DFT results

RPBE ΔSCF on r2SCAN+rVV10 geometries run on clean Mo(110), surface Mo atom (bonded to 10 Mo, and to Si of the adsorbate; level with the adsorbate-free surface's top heavy atom; one of 2 alike) beside reacted Si(nPr)Cl3 (split into C3H7Si (on Mo) and 3 × Cl (on Mo)), θ = 0.89 nm⁻² (remark: its lab check passed, but had no case like this; other products may be lower) finished: Fermi-referenced Mo 3d5/2 XPS binding energy calibrated to a single measured peak = 227.58 eV, ΔE_B(Mo 3d5/2) relative to the substrate line = -0.32 eV
r2SCAN ΔSCF on r2SCAN+rVV10 geometries run on fluorinated (-111) facet of m-HfO2 (θ_F = 18.3 nm⁻²), Mo atom (bonded to 6 C) of intact adsorbed Mo(CO)6, θ = 0.76 nm⁻² (remark: its lab check passed, but had no case like this; the surface is metastable, as it has a lower form; its calibration, in a metal, may not carry over; a bond of the surface opens; less sure for a transition metal in a compound) finished: Mo 3d5/2 XPS binding energy referred to the vacuum level of the surface before adsorption and calibrated to a single measured peak = 234.75 eV
PBEsol ΔSCF on r2SCAN+rVV10 geometries run on gaseous bis(benzene)molybdenum (Mo(C6H6)2), Mo atom (bonded to 12 C), isolated gas-phase molecule (remark: its lab check passed, but lacked some of these elements; its calibration, in a metal, may not carry over; less sure for a transition metal in a compound) finished: Mo 3d5/2 BE (vs. E_vac, one-point calibration to experiment) = 232.56 eV
PBEsol ΔSCF on r2SCAN+rVV10 geometries run on bare (-111) surface of monoclinic ZrO2, Mo atom (in ClMoO2; bonded to 2 O and Cl, and to 2 O of the surface) of the adsorbed product of the step MoO2Cl2 → MoO2Cl* + Cl*, θ = 0.75 nm⁻² (remark: its lab check passed, but had no case like this; its calibration, in a metal, may not carry over; the product may have lower forms; less sure, as electrons probably drifted into a level that the hole pulls down; functionals disagree widely; less sure for a transition metal in a compound) finished: Mo 3d5/2 XPS binding energy referred to the vacuum level of the surface before adsorption and calibrated to a single measured peak = 237.46 eV
RPBE ΔSCF on r2SCAN+rVV10 geometries run on clean Al(111), Mo atom (in MoO2; bonded to 2 O, and to 9 Al of the surface) of the adsorbed product of the step MoO2Cl* → MoO2* + Cl* (earlier: MoO2Cl2 dissociates at its bond to Cl), θ = 0.91 nm⁻² (remark: its lab check passed, but had no case like this; its calibration, in a metal, may not carry over; the product may have lower forms; less sure for a transition metal in a compound) finished: Fermi-referenced Mo 3d5/2 XPS binding energy calibrated to a single measured peak = 227.35 eV
r2SCAN ΔSCF on r2SCAN+rVV10 geometries run on dimer-reconstructed Si0.5Ge0.5(100) bearing OH on Si and H on Ge in all dimers, in an alternating left-right pattern along the row, Mo atom (bonded to 2 O and 2 Cl, and to O of the surface) of intact adsorbed MoO2Cl2, θ = 0.82 nm⁻² (remark: its lab check passed, but had no case like this; one random arrangement of the alloy; its calibration, in a metal, may not carry over; at best metastable, as a reacted form is lower; less sure, as electrons probably drifted into a level that the hole pulls down; functionals disagree widely; less sure for a transition metal in a compound) finished: Mo 3d5/2 XPS binding energy referred to the vacuum level of the surface before adsorption and calibrated to a single measured peak = 236.21 eV
r2SCAN ΔSCF on r2SCAN+rVV10 geometries run on NH2- and NH-covered beta-phase Si3N4(0001) (6.0 and 6.0 per nm², respectively), Mo atom (in C5MoO5; bonded to 5 C, and to N of the surface) of the adsorbed product of the step Mo(CO)6 → Mo(CO)5* + CO, θ = 0.67 nm⁻² (remark: its lab check passed, but had no case like this; its calibration, in a metal, may not carry over; the product may have lower forms; less sure for a transition metal in a compound) finished: Mo 3d5/2 XPS binding energy referred to the vacuum level of the surface before adsorption and calibrated to a single measured peak = 232.39 eV
PBEsol ΔSCF on r2SCAN+rVV10 geometries run on clean Cu(111), Mo atom (in MoO2; bonded to 2 O, and to 3 Cu of the surface) of the adsorbed product of the step MoO2Cl* → MoO2* + Cl* (earlier: MoO2Cl2 dissociates at its bond to Cl), θ = 1.14 nm⁻² (remark: its lab check passed, but had no case like this; its calibration, in a metal, may not carry over; the product may have lower forms; about the mean of a spin-split line; less sure for a transition metal in a compound) finished: Fermi-referenced Mo 3d5/2 XPS binding energy calibrated to a single measured peak = 228.49 eV
HSE06 ΔSCF on r2SCAN+rVV10 geometries run on a-SiO2 functionalized with OH at 4.1 groups/nm², Mo atom (in a molecule with no bond to the surface; bonded to 4 N) of intact adsorbed Mo(NMe2)4, θ = 0.69 nm⁻² (remark: its lab check passed, but had no case like this; one small patch, and a learned potential made the glass; the surface is metastable, as it has a lower form; its calibration, in a metal, may not carry over; at best metastable, as a reacted form is lower; less sure for a transition metal in a compound) finished: Mo 3d5/2 XPS binding energy referred to the vacuum level of the surface before adsorption and calibrated to a single measured peak = 234.71 eV
r2SCAN ΔSCF on r2SCAN+rVV10 geometries run on clean (001)-oriented C54 TiSi2 surface, Mo atom (bonded to 2 O and 2 Cl, and to 2 Si and Ti of the surface) of intact adsorbed MoO2Cl2, θ = 0.64 nm⁻² (remark: its lab check passed, but had no case like this; the thin slab distorts; the surface is metastable, as it has a lower form; partly dissociated, with a bond stretched by over 18%; its calibration, in a metal, may not carry over; at best metastable, as a reacted form is lower; less sure for a transition metal in a compound) finished: Fermi-referenced Mo 3d5/2 XPS binding energy calibrated to a single measured peak = 228.40 eV
PBEsol ΔSCF on r2SCAN+rVV10 geometries run on hydroxylated cubic bixbyite Y2O3(111) (3.1 bridging OH/nm²), Mo atom (in ClMoO2; bonded to 2 O and Cl, and to O of the surface) of the adsorbed product of the step O-H* + MoO2Cl2 → O-MoO2Cl* + HCl, θ = 0.52 nm⁻² (remark: its lab check passed, but had no case like this; its calibration, in a metal, may not carry over; the product may have lower forms; less sure, as electrons probably drifted into a level that the hole pulls down; functionals disagree widely; less sure for a transition metal in a compound) finished: Mo 3d5/2 XPS binding energy referred to the vacuum level of the surface before adsorption and calibrated to a single measured peak = 236.33 eV